DFT results

- reaction Ir(CH2CHCHCH2)(Cp)* → Ir(CH2CHCHCH)(Cp)* + H* on Ir(100): optB88-vdW//rev-vdW-DF2 (remark: this method puts whole depositions too far uphill) reaction energy E_rxn, non-interacting separate adsorbates -3.71 eV
- the reaction TaH3(NH3)Cp2* → TaH3Cp2* + NH3* on N-terminated ε-TaN(10-11): RPBE//rev-vdW-DF2 (remark: this method puts whole depositions too far uphill; an adsorbate's ring lies on the surface, and has nearly left its metal) reaction energy E_rxn, non-interacting separate adsorbates -1.73 eV
- the reaction CH2CHCHCH* → CHCHCHCH* + H* on Hf/N-terminated HfN(100): rev-vdW-DF2 (remark: not checked against measurements) reaction energy E_rxn, non-interacting separate adsorbates 0.18 eV
- the reaction CH3CHCH3* → CH3CCH3* + H* on Al/Cu-terminated θ-CuAl2(101): RPBE//rev-vdW-DF2 (remark: not checked against measurements) reaction energy E_rxn, non-interacting separate adsorbates 0.76 eV
- ZnSnO3 (amorphous), reaction Zn-O + NH3 → Zn-NH2 + H-O of one molecule with one Zn-O bond, at one 2.01 Å bond picked for a low transition state, with the attacked Zn bonded to 4 O, and the leaving O to 2 Sn and 1 Zn at angles of 98° and 132° to the bond: PBE0-D3(BJ) on r2SCAN+rVV10 geometries (remark: the same calculation in r2SCAN+rVV10 missed its lab check on reaction energies; a learned potential made the glass; other bonds change too; the search is unsure in glasses with a metal; the energy may include a settling of the glass) E(product) − E(empty glass) − E(free molecule) 0.48 eV
- NH2/NH-terminated β-Si3N4(10-10) (4.5 NH2/nm², 4.5 NH/nm²), etch step (*N)3Si(NH2) + HCl(g) → (*N)3SiCl + NH3(g) (HCl replacing NH2), 1.32 nm² cell: HSE06-D3(BJ)//r2SCAN+rVV10 (remark: not checked against measurements) reaction energy from separated reactants to separated products -0.34 eV, energy of the adsorbed products relative to the separated reactants -0.77 eV, energy required to desorb the volatile reaction product 0.42 eV
- decomposition of surface-bound H2O2 to 2 surface-bound OH fragments on the Co(0001) facet: rev-vdW-DF2 (remark: not checked against measurements) reaction energy E_rxn, non-interacting separate adsorbates -4.02 eV
- reaction Zr(CH2)(CH3)Cp2* → Zr(CH3)Cp2* + CH2* on Al-terminated D023-ZrAl3(110): optB88-vdW//rev-vdW-DF2 (remark: this method puts whole depositions too far uphill) reaction energy E_rxn, non-interacting separate adsorbates -0.22 eV